Simulation summary

compound; symmetry; system; theory; remark; electron affinity [eV]
Y2Cu2O5; C2/m; (010) surface, 3.9 Å film; HSE06; doubtful: this k-mesh is coarse for a metal; 4.5